Computed values

We ran transition-state theory on optB88-vdW//r²SCAN+rVV10 (no better than guessing on published processes) on the initial uptake of MoO2Cl2 after the inhibitor 3-hexyne (100 Pa; a layer with a one-molecule gap in each cell wherever it stays) on clean (0001) surface of cobalt in comparison with amorphous HfO$_{2}$ bearing 6.7 OH per square nanometer (p$_{precursor}$ = 10 Pa) (remark: r2SCAN+rVV10 missed its lab check on sticking probabilities; first steps on ideal surfaces, not a film's selectivity; one patch of a glass that a learned potential made; this approach missed its lab check on selectivity; uptake on Co(0001) may be too high) and found that its log10 of the relative uptake rate on Co(0001) versus HfO$_{2}$ at 250 °C is 0.0 and its log10 of the relative uptake rate on Co(0001) versus HfO$_{2}$ at 400 °C is -0.2.